We ran rev-vdW-DF2//r2SCAN+rVV10 on the reaction O-SiH2I* + NH2 → O-SiHI* + NH3 (hydrogen abstraction by a radical; following O-H* + SiH2I2 → O-SiH2I* + HI; the grafted Si is bonded to one O of the surface) on α-cristobalite SiO$_{2}$(101) slab with 4.9 single Si–OH groups per square nanometer of surface (lateral cell size 1.63 nm²) (remark: not checked against measurements) and found that its reaction energy (from the separated reactants to the separated products) is -1.07 eV, its reaction energy (from the separated reactants to the adsorbed products, before desorption) is -1.73 eV and its desorption energy of the gaseous product is 0.65 eV.

We ran harmonic transition-state theory on optB88-vdW//rev-vdW-DF2 on the formation of cyclo[CH$_{2}$CH$_{2}$CHCHCH]* and H* from cyclo[CH$_{2}$CH$_{2}$CH$_{2}$CHCH]* on the Si termination of tetragonal MoSi$_{2}$(112) (remark: the same calculation in rev-vdW-DF2 missed its lab check on barriers) and found that its log10 of the forward rate constant in s⁻¹ (200 °C) is 5.9, its log10 of the forward rate constant in s⁻¹ (300 °C) is 7.3, its log10 of the forward rate constant in s⁻¹ (400 °C) is 8.3 and its log10 of the reaction probability per collision from the gas (300 °C) is -0.1.

When a single Ru adatom on Ru(0001) with a 3:1 Ru:Sn mixed surface layer is calculated with PBEsol (remark: functionals disagree on its spin; the added element's arrangement is assumed), the distance to the nearest Ru atom (at its lowest site) is 2.35 Å, the height above the clean surface's outermost atom (at its lowest site) is 1.14 Å, the Bader charge (at its lowest site) is -0.11 e and the magnitude of its Hirshfeld spin moment (at its lowest site) is 0.00 μB.

When N occupying the oxygen site in amorphous 1:4:1 In-Ga-Zn oxide (on a fourfold-coordinated O site with Ga (1.82, 2.03, 2.18 Å) and In (2.34 Å) neighbors in the pristine host) is calculated with r²SCAN (remark: a learned potential made the glass; not checked against measurements, and a related check on crystals missed; the RPA puts such levels lower in energy; one site in one model), the transition level below conduction band (+1/-1) is 1.22 eV.